[HSE06] trigonal LN, under biaxial strain of -0.5% in the (11-20) plane: lattice parameter c = 13.77 Å, crystallographic density Dx = 4.696 g/cm³, nearest-neighbor distance averaged over all atoms = 1.902 Å, shortest Li nearest-neighbour distance = 2.048 Å, longest Li bond length in the first coordination shell = 2.248 Å, perpendicular strain ε⊥ along the (11-20) normal = 0.322 %; vs experiment: unstrained LiNbO3 (R3c): a = 5.147, c = 13.856 Å (hexagonal axes); unstrained LiNbO3 (trigonal 3m, R3c): density = 4.64 g/cm³ (single crystal)
[HSE06] ordered Rb0.5Na0.5ZnSb (space group P-3m1, no. 164) (remark: doubtful: two programs disagree under PBEsol): lattice parameter c = 10.08 Å
[r2SCAN] WRu4Al3 (space group I4/mmm), -2.25% uniaxial strain along [100]: lattice parameter c = 12.11 Å, crystallographic density Dx = 10.26 g/cm³, nearest-neighbor distance averaged over all atoms = 2.568 Å, shortest W nearest-neighbour distance = 2.581 Å, longest W bond length in the first coordination shell = 2.628 Å, average transverse strain = 0.648 %
[r2SCAN+rVV10] h-boron nitride, -0.5% axial strain in the [11-20] direction: lattice parameter c = 6.462 Å, crystallographic density Dx = 2.361 g/cm³, nearest-neighbor distance averaged over all atoms = 1.441 Å, shortest N nearest-neighbour distance = 1.441 Å, longest N bond length in the first coordination shell = 1.445 Å, average transverse strain = 0.059 %; vs experiment: unstrained BN (h-BN, P63/mmc): density = 2.298 g/cm³; unstrained BN (hexagonal (h-BN), P63/mmc): a = 2.504, c = 6.666 Å